Simulation summary

Calculations on the second transition state in the aqueous cleavage of the Ge-Ge bond of Ge(OGeH3)(GeH3)2-GeH3 (a cluster model of germanium under its native oxide) by F⁻ (3 further explicit waters, etchant at 1 mol/L, direct path with no adduct; at this point: Ge-O forms and H transfer) with ωB97M-V/SMD//B3LYP-D4 yield an IAO partial charge of the central Ge of 0.91 e, an IAO atomic charge on the departing Ge atom of -0.09 e and a Wiberg bond order of the Ge–O bond being formed of 0.41.
Calculations on a Ga atom (neighbours O at 1.86, 1.89, 1.93, 2.00 and 2.01 Å; nearest metal Ga at 2.76 Å; 3.6 Å from the defect) at an O vacancy (charge +2; the missing O was bonded to 3 Ga; nearest metals Ga at 1.6 Å, Ga at 2.0 Å, Ga at 2.1 Å, Ga at 3.6 Å and Ga at 3.6 Å) in amorphous Ga2O3 with HSE06 on r²SCAN geometries (remark: such values missed their lab check; a learned potential made the glass; includes a lasting rearrangement of the glass) yield a C_Q (e²qQ/h) of ⁷¹Ga of 10.5 MHz and an EFG asymmetry parameter η of 0.45.
Calculations on Sn(NMe2)4 adsorbed on bare Ni(111) (coverage 1.20 per nm², intact) with vdW-DF2 (remark: the same calculation in r2SCAN+rVV10 missed its lab check) yield a ΔE_ads (negative means binding) of -2.13 eV.
Calculations on an O atom (bonded to 4 Zn; 2.90 Å from the defect) at an O vacancy with one H 2.6 Å away (charge -1; as H on metal; the missing O was bonded to 4 Zn; the metals nearest to the vacant site are Zn at 1.5 Å, Zn at 1.6 Å, Zn at 1.8 Å, Zn at 2.1 Å and Zn at 3.5 Å) in amorphous Ga-Zn oxide (Ga:Zn = 1:2) with DFT-r2SCAN (remark: such values missed their lab check; a learned potential made the glass; metals trap two of the electrons, and in HSE06 such forms are almost never as stable as charge +1) yield a NQCC C_Q for ¹⁷O of 1.88 MHz and an EFG asymmetry parameter η of 0.34.
Calculations on an O atom (bonded to 3 In and 1 Ga; 2.79 Å from the defect) at interstitial H (charge -1; as H on metal; nearest metals In at 1.8 Å, Ga at 2.3 Å, In at 2.9 Å, In at 2.9 Å and In at 3.7 Å) in amorphous phase of In-Ga-Zn-O with 10:1:1 cation stoichiometry with DFT-r2SCAN (remark: such values missed their lab check; a learned potential made the glass; usually not the lowest form at this charge) yield a NQCC C_Q for ¹⁷O of 5.20 MHz and an EFG asymmetry parameter η of 0.14.
Calculations on WO₂Cl₂* dissociation into WOCl₂* and O* on the Si-terminated (112) surface of tetragonal WSi₂ with 7.2 preadsorbed H atoms per nm² (cell cross-section 1.24 nm^2) with RPBE//rev-vdW-DF2 (remark: the layer rearranges into a higher form than its reference, and a lower one may exist) yield an energy barrier for the surface reaction from the adsorbed initial state of 0.97 eV.
With DFT-r2SCAN, we obtain for a Ga atom (bonded to 4 O; 3.38 Å from the defect) at an O vacancy (charge 0; the missing O was bonded to 1 In, 1 Ga and 1 Zn; nearest metals Ga at 1.7 Å, Zn at 1.7 Å, In at 2.2 Å, In at 3.0 Å and Zn at 3.3 Å) in amorphous phase of In-Ga-Zn-O with 2:1:3 cation stoichiometry (remark: not checked against measurements; a learned potential made the glass; with the core hole its sign may differ) an initial-state ΔBE(Ga 1s) vs. the Ga mean in the defect-free film of -0.14 eV and an initial-state Ga 1s core-level shift (CLS) from the same atom's binding energy in the pristine structure of 0.07 eV.
Calculations on SnO₂(110) (rutile, initially clean) + 4.7 HF(ads) per nm² (1.29 nm^2 surface supercell) with HSE06//r²SCAN+rVV10 (remark: sensitive to the slab's thickness) yield a shift of the vacuum level from the unmodified surface, relative to the potential deep in the slab of 0.23 eV.
With HSE06 on r²SCAN geometries, we obtain for an O atom (bonded to 2 In and 2 Ga; 3.68 Å from the defect) at interstitial H (charge +1; as a hydroxyl; nearest metals Ga at 2.4 Å, In at 2.6 Å, Ga at 3.1 Å, Ga at 3.2 Å and In at 3.2 Å) in amorphous In-Ga oxide (In:Ga = 1:2) (remark: such values missed their lab check; a learned potential made the glass; includes a lasting rearrangement of the glass) a NQCC C_Q for ¹⁷O of -2.42 MHz.
With DFT-HSE06, we obtain for the lithium–yttrium complex (Liᵢ–Y(Hf)) in monoclinic HfO₂ (charge -1, spin 1/2, about C1 symmetry, nucleus: Hf with 7 O at 2.08 to 2.26 Å, 3.21 Å from the atom with the most spin) (remark: hardly checked against measurements for such a metal; this charge is never the stable one; the orbital term is left out, and may be large; the isotropic part lacks core polarization) a Hf-177 isotropic HFCC of -15.8 MHz and a ¹⁷⁷Hf anisotropic hyperfine parameter b (A∥ = a + 2b) of 5.67 MHz.
With DFT-r2SCAN, we obtain for InGaZnO4 (R3m) with Nb on 4% of the Ga sites (4.9×10²⁰ cm⁻³) (crystal with Ga and Zn in separate layers, periodic array of neutral dopants, at the undoped r2SCAN lattice, site symmetry m, no spin-orbit coupling) (remark: the same calculation in HSE06 missed its lab check) a Burstein–Moss shift of the undoped host at the same electron concentration in the rigid-band approximation of 1.141 eV, a rigid-band conductivity effective mass of the pure host at the same free-electron density of 0.415 m_0 and a bare plasma energy for the same number of electrons in the rigid bands of the undoped host of 1.81 eV.
With DFT-PBEsol, we obtain for Na-doped wurtzite Zn₀.₆₇Mg₀.₃₃O with 8.33% cation substitution and compensating O vacancies on 4.17% of O sites (0 GPa, Zn₂₈Mg₁₆Na₄O₄₆ quasirandom supercell, single configuration, one polar domain) (remark: the same calculation in r2SCAN+rVV10 missed its lab check) a piezoelectric tensor component d33 of 18.0 pm/V, a piezoelectric tensor component d31 of -7.5 pm/V, a piezoelectric tensor component d15 of -13.8 pm/V and a d33,f piezo coefficient of a clamped thin film (c-axis direction) of 9.70 pm/V.
Calculations on an O atom (bonded to 1 In, 1 Ga and 1 Zn; to 1 In and 2 Ga without the defect; 3.16 Å from the defect) at interstitial H (charge -1; as a hydroxyl; nearest metals In at 2.4 Å, Ga at 2.5 Å, Ga at 2.7 Å, In at 2.8 Å and In at 2.8 Å) in amorphous In-Ga-Zn oxide (In:Ga:Zn = 1:4:1) with DFT-r2SCAN (remark: not checked against measurements; a learned potential made the glass; metals trap two of the electrons, and in HSE06 such forms are almost never as stable as charge +1; includes a lasting rearrangement of the glass; without the cell's charged background, about 0.2 eV higher per unit of positive charge; with the core hole its sign may differ) yield an initial-state ΔBE(O 1s) vs. the O mean in the defect-free film of -0.04 eV and an initial-state O 1s core-level shift (CLS) from the same atom's binding energy in the pristine structure of -0.24 eV.
Calculations on thermal ALD of Ni2Si on Ni-terminated δ-Ni2Si(100) (axes b < a < c) from Ni(Me-amd)2, then SiH4, then H2 (doses: 10 Pa for 2 s then 100 Pa for 10 s then 100 Pa for 10 s, with 5 s purges, Me-amd: N,N'-dimethylacetamidinate) with a mean-field microkinetic model on r²SCAN+rVV10//rev-vdW-DF2 (worse than guessing on published processes) (remark: this model missed its lab check; growth from the precursor alone may be false; the precursor already loosens a ligand as it lands; the model has no sink for the precursor's carbon, so any that stays limits growth; saturation is unsure, as dense layers rebuild the surface; unlimited, CVD-like growth from an endless supply of gas, off the film's composition) yield a net Ni GPC at 100 °C of 32 atoms/nm² and a net Si GPC at 100 °C of 65 atoms/nm².
With r²SCAN-D4/SMD//B3LYP-D4 with no outer waters, we obtain for the aqueous conversion of [Fe(C2H7NO)(OH)(H2O)2]⁺ (distorted trigonal bipyramidal, quintet, ligand bound by 1 alcohol OH and 1 amine N, protonated at coordinated alcohol O) to [Fe(C2H7NO)(OH)(H2O)3]⁺ (trigonal bipyramidal, quintet, ligand bound by 1 amine N, protonated at alcohol O) (balanced by liquid water; ligand, in any protonation state: ethanolamine) (remark: not checked against measurements) a standard Gibbs energy difference (products − reactants) at 25 °C of 8.6 kJ mol⁻¹.
Calculations on a C atom (in C5H12CuNO; bonded to 2 H, N and C) of the adsorbed product of the step O-H* + Cu(dmap)2 → O-Cu(dmap)* + Hdmap (dmap = 1-dimethylamino-2-propoxo) on SiO₂(101) (α-cristobalite, single SiOH: 4.9 nm⁻²) (coverage 0.61 × 10¹⁴ cm⁻²) with HSE06 ΔSCF on r²SCAN+rVV10 geometries (remark: not checked against measurements; the product may have lower forms) yield a C 1s chemical shift referenced to the carbon atom bonded to 4 H in the free CH₄ molecule of 1.13 eV.